DFT results

Compound, System, Theory, Remark, Bond dissociation energy at 0 K [eV]
gas-phase dissociation ZrCl3(OPh) → ZrCl2(OPh) + Cl, -, r2SCAN-D4//ωB97X-D3(BJ), not checked against measurements, 5.01
gas-phase dissociation TiCl3(OSiMe3) → TiCl2(OSiMe3) + Cl, -, PBE0-D3(BJ)//ωB97X-D3(BJ), not checked against measurements, 3.97
reaction InHBr(g) → InBr(g) + H(g), -, CCSD(T)//ωB97X-D3(BJ), not checked against measurements, 0.75
reaction AlH(PH₃)(g) → AlH(g) + PH₃(g), -, ωB97M-V//ωB97X-D3(BJ), not checked against measurements, 0.19
gas-phase dissociation BMe(NMe2)2 → BMe(NMe2) + NMe2, -, B2GP-PLYP-D3(BJ)//ωB97X-D3(BJ), not checked against measurements, 4.59
the gas-phase dissociation Ir(C2H4)2 → Ir(C2H4) + C2H4, -, B2GP-PLYP-D3(BJ)//ωB97X-D3(BJ), not checked against measurements, 2.30
reaction ZnHF(g) → ZnH(g) + F(g), -, B2GP-PLYP-D3(BJ)//ωB97X-D3(BJ), not checked against measurements, 5.46
the gas-phase dissociation ZnEt(NEt2) → Zn(NEt2) + C2H5, -, ωB97M-V//ωB97X-D3(BJ), not checked against measurements, 3.04
gas-phase dissociation CuF(dmap) → Cu(dmap) + F, dmap: 1-dimethylamino-2-propoxo, PBE0-D3(BJ)//ωB97X-D3(BJ), not checked against measurements, 4.56
gas-phase dissociation ZrCl2(OMe)2 → ZrCl2(OMe) + OCH3, -, ωB97M-V//ωB97X-D3(BJ), not checked against measurements, 4.88
reaction In(OAc)₃(g) → In(OAc)₂(g) + OAc(g), -, B2GP-PLYP-D3(BJ)//ωB97X-D3(BJ), not checked against measurements, 4.13
gas-phase dissociation SiH(OEt)3 → Si(OEt)3 + H, -, ωB97M-V//ωB97X-D3(BJ), not checked against measurements, 4.18
reaction IrClBr₃(g) → IrClBr₂(g) + Br(g), -, ωB97M-V//ωB97X-D3(BJ), not checked against measurements; a ground state's spin is unsure, 1.63
gas-phase dissociation Ta(NtBu)(NEtMe) → Ta(NtBu) + NEtMe, -, r2SCAN-D4//ωB97X-D3(BJ), not checked against measurements, 3.74
reaction HfOF(g) → HfO(g) + F(g), -, ωB97M-V//ωB97X-D3(BJ), not checked against measurements, 5.71
reaction MoH(CO)₅(g) → MoH(CO)₄(g) + CO(g), -, ωB97M-V//ωB97X-D3(BJ), not checked against measurements, 1.44